First-principles data

NbNi2Zn (space group Fm-3m) by revTPSS -> net moment 0.00 μB per atom
V4MnZnK4O14 (space group P4_2/m) by r2SCAN+U (remark: the magnetic order is undecided) -> net moment 0.00 μB per atom
GaZn5 (space group P-62m) by PBEsol -> net moment 0.00 μB per atom
La5Ru4As2P2O6 (space group I4/mmm) by r2SCAN -> net moment 0.00 μB per atom
RhSn (space group P6/mmm) by r2SCAN -> net moment 0.00 μB per atom
BiMg2BaSb (space group P3m1) by r2SCAN -> net moment 0.00 μB per atom
NbAgCs2Te4 (space group C2) by r2SCAN+rVV10 -> net moment 0.00 μB per atom
Nb5Ni4P4 (space group I4/m) by r2SCAN+rVV10 -> net moment 0.00 μB per atom
MgSnP2 (space group I-42d) by r2SCAN+rVV10 -> net moment 0.00 μB per atom
CuMgP7 (space group P2_13) by r2SCAN -> net moment 0.00 μB per atom
SmNiB4 (space group Cmmm) by r2SCAN (remark: 4f moments left out) -> net moment 0.00 μB per atom
SnRbSb (space group P6_3mc) by HSE06 -> net moment 0.00 μB per atom
Y4AsSe3 (space group P6_3/mmc) by PBEsol -> net moment 0.00 μB per atom
Ti2ScN3 (space group Immm) by PBEsol -> net moment 0.00 μB per atom
Fe8Mn6V3TiSi6 (space group P-3m1) by r2SCAN -> net moment 0.21 μB per atom
Ir2CdSe4 (space group C2/m) by r2SCAN -> net moment 0.00 μB per atom
FeK2O3 (space group Pbcn) by r2SCAN+U -> net moment 0.00 μB per atom
CuCaSrSi (space group R3m) by r2SCAN+rVV10 (remark: the magnetic order is undecided) -> net moment 0.12 μB per atom
CdCu2O4 (space group I4_1/a) by r2SCAN -> net moment 0.00 μB per atom
GaSc3N (space group Pm-3m) by r2SCAN -> net moment 0.00 μB per atom
Ga2HgGeAs4 (space group I-42m) by r2SCAN+rVV10 -> net moment 0.00 μB per atom
ZnCd2Tl2S4 (space group Ibam) by r2SCAN+rVV10 -> net moment 0.00 μB per atom
RbPd5Sb3 (space group Cmcm) by r2SCAN -> net moment 0.00 μB per atom
ZnC3H9P2O6N·H2O (space group P-1) by HSE06+D3 -> net moment 0.00 μB per atom
AlIr2Sc (space group Fm-3m) by PBEsol -> net moment 0.00 μB per atom
Hg2Ti (space group P6/mmm) by r2SCAN+rVV10 -> net moment 0.00 μB per atom
NbK4O4 (space group P-42_1c) by r2SCAN (remark: the magnetic order is undecided) -> net moment 0.05 μB per atom
MoPb2O4 (space group P-4) by r2SCAN -> net moment 0.00 μB per atom
BeLi2GeS4 (space group C222_1) by r2SCAN -> net moment 0.00 μB per atom
AlMoB MAB phase (space group Cmcm) by r2SCAN -> net moment 0.00 μB per atom
Sn2ZnIr2 (space group P-4c2) by r2SCAN -> net moment 0.00 μB per atom
TaBeNF4 (space group P4/nmm) by r2SCANh -> net moment 0.00 μB per atom